DFT results

At the DD-PBE0 on HSE06 geometries level, a C substitutional on B neighboring a N-on-B antisite in hexagonal boron nitride (q = 0, S = 1/2, approximately C1 symmetry, experimental lattice) shows a net spin on all the B atoms of 0.13 electrons, a net spin on all the C atoms of 0.03 electrons and a net spin on all the N atoms of 0.84 electrons.

According to hybrid DFT (HSE06), a B substitutional on C neighboring a Ge substitutional on Si in 4H-carborundum (4H, q=+1, S=1, Si (h) / C (k) pair, ≈C1 symmetry) (remark: the ground state is unsure) has a net spin on all the B atoms of 0.56 electrons, a net spin on all the C atoms of 1.11 electrons, a net spin on all the Ge atoms of 0.09 electrons and a net spin on all the Si atoms of 0.25 electrons.